| Compound | System | Functional | Remark | log10 of the uptake selectivity for Co(0001) over SiO$_{2}$ (ratio of rates) at 250 °C | log10 of the uptake selectivity for Co(0001) over SiO$_{2}$ (ratio of rates) at 400 °C | log10 of the uptake selectivity for Co(0001) over SiO$_{2}$ (ratio of rates) at 550 °C |
|---|---|---|---|---|---|---|
| clean Co(0001) compared with amorphous SiO$_{2}$ with an OH density of 4.1 nm⁻² | initial uptake of WCl5 with no inhibitor, precursor at 10 Pa | transition-state theory on r2SCAN+rVV10 (no better than guessing on published processes) | this method missed its lab check on sticking probabilities; first steps on ideal surfaces, not a film's selectivity; one patch of a glass that a learned potential made; the slab has a lower form; this approach missed its lab check on selectivity; uptake on Co(0001) may be too high | 0.1 | 0.7 | 1.2 |